Calculated properties

When TiO2:Ga,P (α-PbO2 type, 1 Ga_Ti + 1 P_Ti per 16 f.u.) (lowest arrangement found, stress-free, space group P1) is calculated with r2SCAN+rVV10 (remark: not checked against measurements; the α-PbO2-type cell's phonons weren't tested), the average Ti–ligand bond length is 1.939 Å, the ECoN(Ti) is 5.6, the average P–ligand bond length is 1.718 Å, the ECoN(P) is 5.7, the average Ga–ligand bond length is 1.938 Å and the ECoN(Ga) is 5.1.

When the 16-formula-unit anatase TiO2 cell containing 1 Pb_Ti and 2 F_O (lowest arrangement found, stress-free, space group P-4m2) is calculated with r2SCAN+rVV10 (remark: not checked against measurements), the average Ti–ligand bond length is 1.936 Å, the shortest Ti bond length is 1.809 Å, the ECoN(Ti) is 5.8, the max. Ti displacement from ideal site is 0.23 Å, the average Pb–ligand bond length is 2.433 Å and the shortest Pb bond length is 2.433 Å.

We ran r2SCAN+rVV10 on rutile TiO2 with 1 Ti replaced by Y and 1 by Sb in a supercell of 16 formula units (lowest arrangement found, stress-free, space group Cm) (remark: not checked against measurements; the rutile cell can't hold a distortion that may lower it) and found that its average Ti–ligand bond length is 1.955 Å, its shortest Ti bond length is 1.857 Å, its ECoN(Ti) is 5.8, its max. Ti displacement from ideal site is 0.13 Å, its average Y–ligand bond length is 2.187 Å and its shortest Y bond length is 2.172 Å.